crystal & symmetry & system & theory & remark & result \\
\hline
Cu1 O2 Sr1 & P4/mmm, tetragonal & on the lattice of CaCuO2 & OFR2 & - & mean density of states in a window of roughly ±0.2 eV centred on E$_F$ 0.171 states/eV per atom; mean Fermi velocity ⟨v$_F$⟩ 6.886 10⁵ m/s; largest atomic spin magnetic moment 0.000 μ_B \\
Ga2 Hf1 La1 Pd2 & P-3m1, trigonal & - & DFT-PBEsol & - & mean density of states in a window of roughly ±0.2 eV centred on E$_F$ 0.842 states/eV per atom; isotropically averaged Drude plasma energy 3.846 eV; intraband plasma frequency ω$_p$ (E ∥ ab) 4.052 eV; ħω_p,c 3.398 eV; orientation-averaged ρλ product 13.95 10⁻¹⁶ Ω m²; resistivity–mean free path product in the basal plane 13.96 10⁻¹⁶ Ω m² \\
Ca2 Rh1 & I4/mmm, tetragonal & - & HISS & - & mean density of states in a window of roughly ±0.2 eV centred on E$_F$ 0.383 states/eV per atom; mean Fermi velocity ⟨v$_F$⟩ 8.061 10⁵ m/s \\
Ca1 P2 Ru2 & I4/mmm, tetragonal & on the lattice of CaCo2P2 & PBEsol+SOC & - & mean density of states in a window of roughly ±0.2 eV centred on E$_F$ 0.360 states/eV per atom \\
Ir1 Mn1 Ni1 V1 & Pmmm, orthorhombic & +2% uniaxial strain along [100], other dimensions held & r2SCAN+rVV10 & doubtful & mean density of states in a window of roughly ±0.2 eV centred on E$_F$ 0.773 states/eV per atom; mean Fermi velocity ⟨v$_F$⟩ 3.218 10⁵ m/s; spin polarisation of the electronic states near the Fermi level -40.72 %; largest atomic spin magnetic moment 3.435 μ_B; strain energy 4.290 meV/atom; applied uniaxial stress (σ > 0 for tension) 5.301 GPa \\
HfSb2 & P4/nmm & - & HISS & - & mean density of states in a window of roughly ±0.2 eV centred on E$_F$ 0.286 states/eV per atom \\
ordered IrIn$_{0.5}$Ga$_{0.5}$ & P4/mmm, tetragonal & - & DFT (LDA) & - & mean density of states in a window of roughly ±0.2 eV centred on E$_F$ 0.342 states/eV per atom; mean Fermi velocity ⟨v$_F$⟩ 7.066 10⁵ m/s \\
S1 Se4 Sn3 Te1 & Cm, monoclinic & on the lattice of Pt3Se4TeS & optB88-vdW & - & mean density of states in a window of roughly ±0.2 eV centred on E$_F$ 0.285 states/eV per atom \\
As1 In2 N1 & P-4m2, tetragonal & - & AM05 & - & mean density of states in a window of roughly ±0.2 eV centred on E$_F$ 0.175 states/eV per atom; mean Fermi velocity ⟨v$_F$⟩ 2.734 10⁵ m/s \\
VNbCN & I41md & - & DFT-r2SCAN & - & mean density of states in a window of roughly ±0.2 eV centred on E$_F$ 0.650 states/eV per atom \\
Pt3Au2 & P-3m1 & +3% biaxial strain in the (11-20) plane, other dimensions held & DFT-HSE06 & - & mean density of states in a window of roughly ±0.2 eV centred on E$_F$ 0.640 states/eV per atom; strain energy 37.21 meV/atom; ⟨σ$_∥$⟩ (tension positive) 11.48 GPa \\
C54 TiGe$_2$ & Fddd, orthorhombic & +0.5% biaxial strain in the (001) plane & optB86b-vdW & - & mean density of states in a window of roughly ±0.2 eV centred on E$_F$ 0.370 states/eV per atom; strain energy 0.497 meV/atom; ⟨σ$_∥$⟩ (tension positive) 1.110 GPa \\
Al3 Co2 & P-3m1, trigonal & - & AM05 & - & mean density of states in a window of roughly ±0.2 eV centred on E$_F$ 0.788 states/eV per atom; Voigt–Reuss–Hill shear modulus 85.55 GPa; VRH Young's modulus 215.3 GPa; elastic stiffness constant C$_{11}$ 257.9 GPa; elastic stiffness constant C$_{12}$ 106.4 GPa; elastic stiffness constant C$_{13}$ 73.16 GPa \\
Ti2AuAg3 & P4mm & - & mBEEF & - & mean density of states in a window of roughly ±0.2 eV centred on E$_F$ 0.479 states/eV per atom; spin polarisation of the electronic states near the Fermi level 40.62 %; largest atomic spin magnetic moment 0.686 μ_B \\
Al1 B1 In4 Ir4 & C2/m, monoclinic & - & DFT-PBEsol & - & mean density of states in a window of roughly ±0.2 eV centred on E$_F$ 0.329 states/eV per atom \\
Au1 Cr1 Zr2 & Fm-3m, cubic & on the lattice of Zr2MoAu & SCAN & - & mean density of states in a window of roughly ±0.2 eV centred on E$_F$ 0.916 states/eV per atom; mean Fermi velocity ⟨v$_F$⟩ 3.479 10⁵ m/s; spin polarisation of the electronic states near the Fermi level -21.41 %; largest atomic spin magnetic moment 3.200 μ_B \\